DFT results

With r2SCAN, we obtain for Cl_i in AlRh (Pm-3m, no. 221) (most stable position, Cl coordination: 2 Al + 4 Rh, Cl precursor: HCl, by-product: H2) (remark: not checked against measurements; the small cell strains the interstitial, raising its energy) a solution energy (without zero-point energy) of 8.19 eV and a solution energy (with zero-point energy) of 8.21 eV.

With r2SCAN+rVV10 on rescaled r2SCAN geometries, we obtain for the bound vacancy–iodine pair in Cu (Fm-3m, no. 225) (iodine uptake from HI with H2 evolution, at a site bordered by 12 Cu, counting the cost of creating the vacancy) (remark: not checked against measurements) a solution energy (without zero-point energy) of 2.89 eV and a solution energy (with zero-point energy from r2SCAN) of 2.90 eV.

Calculations on an extra Mg atom in amorphous MgAl2O4 (charge +2, Fermi level at mid-gap, mean over cells' lowest sites) with HSE06 on r2SCAN geometries (remark: not checked against measurements; a learned potential made the glass) yield a solution energy (against a free Mg atom) of -3.73 eV.

With HSE06 on r2SCAN geometries, we obtain for the Mg interstitial defect in hydrogenated amorphous silicon nitride with excess Si (SiN:H, 13 at.% H) (q = +2, midgap Fermi level, mean over the most stable site in each supercell) (remark: not checked against measurements; the glass is a bond-switching model) a solution energy (against a free Mg atom) of -0.81 eV.

With optB86b-vdW on r2SCAN geometries, we obtain for Co_i in B2Ta (P6/mmm, no. 191) (remark: not checked against measurements; it pushes an atom of B off its site) a solution energy (against bulk Co) of 3.85 eV.

Calculations on Ir_i in amorphous Ta40W35Si25 (optimized from starting points in the largest free-volume pockets, avg. over sites) with RPBE on r2SCAN geometries (remark: not checked against measurements; a learned potential made the glass; the glass settled further at some sites) yield a solution energy (against bulk Ir) of -0.39 eV.

With r2SCAN on r2SCAN+rVV10 geometries, we obtain for one CH4 molecule in a-SiOC (9 at.% C, H-free, Si42C10O64 supercell) (lowest-energy site in one cell, centered 3.15 Å from the nearest atom of the pristine glass, shortest contact H–O 2.77 Å) (remark: not checked against measurements; the glass is a bond-switching model) a solution energy (from the free gas, negative if bound) of -0.10 eV.

With DD-PBE0 on r2SCAN geometries, we obtain for Li_i in amorphous ZnSnO3 (q = +1, midgap Fermi level, mean over the most stable site in each supercell) (remark: not checked against measurements; a learned potential made the glass) a solution energy (against a free Li atom) of -5.26 eV.

With r2SCAN, we obtain for Si_Ta in N5Ta4 (I4/m, no. 87) (chemical-potential range limited by precipitation of the pure elements or by vacancies forming spontaneously, without other compounds as competing phases) (remark: not checked against measurements) a solution energy (Ta-rich, Si from bulk Si) of 2.66 eV and a solution energy (N-rich, Si from bulk Si) of 0.70 eV.

Calculations on an extra Mo atom in organosilicate glass (SiCOH) with CH2 as a quarter of its bridges (q = +1, midgap Fermi level, mean over the most stable site in each supercell) with PBEsol on r2SCAN geometries (remark: not checked against measurements; the glass is a bond-switching model) yield a solution energy (against bulk Mo) of 5.53 eV and a solution energy (against a free Mo atom) of -1.59 eV.

With rev-vdW-DF2 on r2SCAN+rVV10 geometries, we obtain for one Xe atom in reduced-density amorphous SiO2 (lowest-energy site in one cell, centered 3.59 Å from the nearest atom of the pristine glass, shortest contact Xe–O 3.61 Å) (remark: not checked against measurements; the glass is a bond-switching model) a solution energy (from the free gas, negative if bound) of -0.36 eV.

With r2SCAN, we obtain for Cu at the B position in TiB2 (P6/mmm, No. 191) (remark: not checked against measurements; may not be converged with the cell's size) a solution energy (against bulk Cu and bulk B) of 3.53 eV.

Calculations on one Ba interstitial in organosilicate glass (SiCOH) with one CH3 per Si (q = +1, midgap Fermi level, mean over the most stable site in each supercell) with PBEsol on r2SCAN geometries (remark: not checked against measurements; the glass is a bond-switching model) yield a solution energy (against bulk Ba) of -0.10 eV and a solution energy (against a free Ba atom) of -2.22 eV.

Calculations on an extra indium atom in sp² amorphous BN (q = +2, midgap Fermi level, mean over the most stable site in each supercell) with r2SCAN+rVV10 on r2SCAN geometries (remark: not checked against measurements; the glass is a bond-switching model; the glass settled further in some cells; charge or spin leaves the guest in some cells) yield a solution energy (against bulk In) of 2.02 eV and a solution energy (against a free In atom) of -0.62 eV.

Calculations on I at a vacancy trap on the N sublattice of NTi (Fm-3m, no. 225) (I neighboring 6 Ti and 12 N, vacancy creation included, reference states: I2(g) for added I, elemental nitrogen for removed N) with r2SCAN+rVV10 on rescaled r2SCAN geometries (remark: not checked against measurements; the small cell strains the trapped impurity, raising its energy) yield a solution energy (without zero-point energy) of 11.53 eV and a solution energy (with zero-point energy from r2SCAN) of 11.57 eV.

Calculations on Y_Si in NiSi (Pnma, no. 62) (chemical-potential range limited by precipitation of the pure elements or by vacancies forming spontaneously, without other compounds as competing phases) with RPBE on r2SCAN geometries (remark: not checked against measurements) yield a solution energy (Ni-rich, Y from bulk Y) of 0.12 eV and a solution energy (Si-rich, Y from bulk Y) of 1.05 eV.

With r2SCAN+rVV10 on rescaled r2SCAN geometries, we obtain for the bound vacancy–carbon pair in V (Im-3m, no. 229) (6 V in the C coordination shell, counting the energy to form the vacancy, C chemical potential set by diamond) (remark: not checked against measurements; run without spin, though r2SCAN would give the crystal moments) a solution energy (without zero-point energy) of 1.08 eV.

Calculations on Mn_Si in Si2Ta (P6222, no. 180) with PBEsol on r2SCAN geometries (remark: not checked against measurements) yield a solution energy (against bulk Mn and bulk Si) of 1.42 eV.

Calculations on Mg_i in amorphous GeO2 (q = +2, midgap Fermi level, mean over the most stable site in each supercell) with r2SCAN+rVV10 on r2SCAN geometries (remark: not checked against measurements; a learned potential made the glass) yield a solution energy (against bulk Mg) of -3.88 eV and a solution energy (against a free Mg atom) of -5.69 eV.

With r2SCAN+rVV10 on rescaled r2SCAN geometries, we obtain for B_i in AlOs (Pm-3m, no. 221) (lowest-energy site, B coordinated by 2 Al and 4 Os, referenced to α-rhombohedral B) (remark: not checked against measurements) a solution energy (without zero-point energy) of 1.04 eV.

Calculations on Nb_i in Si2Ti (Fddd, no. 70) with optB86b-vdW on r2SCAN geometries (remark: not checked against measurements; a lower, disordered structure isn't counted; it pushes an atom of Ti off its site) yield a solution energy (against bulk Nb) of 2.60 eV.

Calculations on one La interstitial in organosilicate glass (SiCOH) with one CH3 per Si (charge state q = 0, lowest-energy site per supercell, averaged over supercells) with PBEsol on r2SCAN geometries (remark: not checked against measurements; the glass is a bond-switching model) yield a solution energy (against bulk La) of 1.32 eV and a solution energy (against a free La atom) of -3.42 eV.

With RPBE on rescaled r2SCAN geometries, we obtain for the bound vacancy–oxygen pair in Rh (Fm-3m, no. 225) (oxygen uptake from H2O with H2 evolution, at a site bordered by 3 Rh, counting the cost of creating the vacancy) (remark: not checked against measurements) a solution energy (without zero-point energy) of 4.00 eV and a solution energy (with zero-point energy from r2SCAN) of 3.78 eV.

With PBEsol on r2SCAN geometries, we obtain for Sn_Mo in MoSi2 (I4/mmm, no. 139) (chemical-potential range limited by precipitation of the pure elements or by vacancies forming spontaneously, without other compounds as competing phases) (remark: not checked against measurements; may not be converged with the cell's size) a solution energy (Mo-rich, Sn from bulk Sn) of 5.94 eV and a solution energy (Si-rich, Sn from bulk Sn) of 4.14 eV.